Computed values

- Pb5S3Te2 (space group I4/mmm, no. 139), (110) biaxial strain, ε = -0.75%: DFT (LDA) lattice parameter along the a axis 4.305 Å, unit-cell parameter c 30.02 Å, theoretical density 8.284 g/cm3, average nearest-neighbor distance ⟨dNN⟩ 2.904 Å, minimum first-shell coordination distance d_min of Te 3.044 Å, longest center-to-vertex distance in the Te coordination polyhedron 3.222 Å
- Fe6TeSe5 (space group R32, no. 155): MACE-MPA-0 (machine-learned potential) (remark: doubtful: it relaxed to a cell whose proportions differ from the given one's by over 8%) enthalpy of formation -0.09 eV/atom
- NbTaN2 (space group P-6m2), on the lattice of NbVN2: DFT (r2SCAN) average nearest-neighbor distance ⟨dNN⟩ 2.149 Å, average of the 6 shortest interatomic distances from the Ta site 2.148 Å
- Ge7C (space group P-43m, no. 215), (001) biaxial strain, ε = +3%: GFN1-xTB (tight binding) D(E) averaged from about 0.2 eV below to about 0.2 eV above EF 0.116 states/eV per atom, elastic strain energy 14.31 meV atom⁻¹, avg. in-plane stress (+ = tension) 3.413 GPa
- GeSiO4 (space group P6_3, no. 173), under 12 GPa pressure: PET-OMat-S (machine-learned potential) cell volume per atom 14.1 A^3/atom
- TiNiSi4 (space group R-3m, no. 166), uniaxial [11-20] strain of +1%, laterally clamped: DFT (r2SCAN) D(E) averaged from about 0.2 eV below to about 0.2 eV above EF 0.317 states/eV per atom
- EuCo2Si2 (space group I4/mmm, no. 139), (001) biaxial strain, ε = -2%: DFT (PBE) (remark: doubtful) D(E) averaged from about 0.2 eV below to about 0.2 eV above EF 0.936 states/eV per atom, DOS spin polarization near EF 50.85 %
- ZnS (zinc sulphide) (space group P3m1, no. 156), -3.6% [0001] uniaxial strain: DFT (PBEsol) lattice parameter along the a axis 3.823 Å, unit-cell parameter c 29.83 Å, theoretical density 4.284 g/cm3, average nearest-neighbor distance ⟨dNN⟩ 2.293 Å, minimum first-shell coordination distance d_min of Zn 2.291 Å, longest center-to-vertex distance in the Zn coordination polyhedron 2.315 Å [measured: unstrained ZnS (phase not stated): density = 4.09 g/cm³ (300 K)]
- ZrSiGeO6 (space group P2, no. 3): DFT (LDA) cell volume per atom 18.0 A^3/atom
- Cd2Bi (space group Fmmm, no. 69): DFT (PBEsol) (remark: doubtful: it includes the strain energy of another functional's geometry) enthalpy of formation 0.11 eV/atom
- Au5CuSn2 (space group Pmm2, no. 25): PET-OMat-S (machine-learned potential) (remark: doubtful: it relaxed to a cell whose proportions differ from the given one's by over 8%; without LO-TO splitting) highest phonon wavenumber at q = 0 (without LO–TO splitting) 153 1/cm
- MnPtTe2 (space group P-3m1, no. 164): PET-OMat-S (machine-learned potential) bulk elastic modulus 80 GPa
- Mg4GeSiO8 (space group C2/m): DFT (PBE) θD from elastic constants 707.2 K
- YScIn2N4 (space group R-3m, no. 166): DFT (r2SCAN) (remark: doubtful) electron effective mass 0.22 mₑ
- WO3 (tungsten(VI) oxide) (space group P4/nmm, no. 129), (001) biaxial strain, ε = -1.6%: PET-MAD-S 1.6 (machine-learned potential) elastic strain energy 8.561 meV atom⁻¹, avg. in-plane stress (+ = tension) -6.142 GPa
- Pb2SSe, freestanding sheet: DFT (PBEsol) lattice parameter along the a axis 4.251 Å, b-axis lattice constant 4.256 Å, average nearest-neighbor distance ⟨dNN⟩ 2.725 Å, distance between the outermost atomic planes 2.778 Å, minimum first-shell coordination distance d_min of Se 2.778 Å, longest center-to-vertex distance in the Se coordination polyhedron 3.019 Å